With OFR2, we obtain for Fe<sub>11</sub>Si<sub>5</sub> in #221 an average volume per atom of 10.4 Å³ per atom.

Calculations on sarcopside-type Ni<sub>3</sub>P<sub>2</sub>O<sub>8</sub> in #14 with r2SCAN+U yield an energy by which the lowest altermagnetic ordering is favored over its best non-AM competitor of 0.0 meV per magnetic atom.

Calculations on CaAs<sub>2</sub> in #33 with diffusion Monte Carlo on cohesion (with LDA's fixed nodes, against r2SCAN) yield a diffusion Monte Carlo correction to the cohesive energy of -0.11 eV/atom.

With r2SCAN meta-GGA, we obtain for Ti2TlC in P63/mmc a G-modulus of 97 GPa and a tensile modulus of 234 GPa.

Experiment gives Fe2NiO4 (trevorite, Fd-3m) a formation enthalpy of -1070.5 kJ/mol (298 K). Calculations on inverse spinel Fe<sub>2</sub>NiO<sub>4</sub> in #74 with r2SCAN+U yield a formation energy from the elements of -1.60 eV/atom.

Calculations on ZnHf<sub>2</sub> in #139 with r2SCAN meta-GGA yield a magnetic moment of 0.00 μ_B/atom.

Calculations on B2 FeCo in Pm-3m with r2SCAN meta-GGA yield a tensile strain at maximum stress of 20 % and an ideal tensile strength along ⟨100⟩ of 21.81 GPa.

Calculations on MoTi<sub>2</sub>C<sub>2</sub> in #12 with PBEsol+DMFT at 600 K with a fixed double counting, paramagnetic yield a paramagnetic DMFT band gap of 0.0 eV, an effective mass enhancement from dynamical mean-field theory of 1.13, a DMFT-calculated electronic heat capacity coefficient per f.u. of 7.7 mJ/(mol K²), a maximum DMFT instantaneous local moment √⟨m_z²⟩ of 1.76 μ_B and a largest long-lived local moment along one axis in paramagnetic DMFT of 0.15 μ_B.